Computed values

parallel bilayer InSe at the midpoint of the sliding path from AbbA BccB to AbbA CaaC, biaxially strained by -1%, stacking written from the bottom layer up, anion sites capitalized
functional: r2SCAN+rVV10
remark: not checked against measurements
stacking energy relative to AbbA BccB: 17.55 meV per unit cell
interlayer distance between facing atomic planes: 3.279 angstrom

parallel bilayer of GaSe in AbbA AbbA stacking, stacking notation starts at the bottom, capitals mark anions
functional: HSE06-D3(BJ) on r2SCAN+rVV10 geometries
remark: not checked against measurements; sensitive to the layer spacing, which this method didn't relax
stacking energy relative to AbbA BccB: 106.00 meV per unit cell

bilayer of GaSe-type In2SSe (Se-In-In-S from the bottom) on InSe in AbbA CaaC stacking, anion positions in capital letters, lowest plane first, strained to remove the lattice mismatch
functional: HSE06-D3(BJ) on r2SCAN+rVV10 geometries
remark: not checked against measurements; sensitive to the layer spacing, which this method didn't relax
stacking energy relative to AbbA BccB: -0.39 meV per unit cell

parallel bilayer of GaSe-type AlTe on InSe in AbbA AbbA stacking, anion positions in capital letters, lowest plane first, strained to remove the lattice mismatch
functional: LDA
remark: not checked against measurements
stacking energy relative to AbbA BccB: 78.86 meV per unit cell
interlayer distance between facing atomic planes: 3.917 angstrom
potential step ΔV (upper minus lower vacuum): 108.0 mV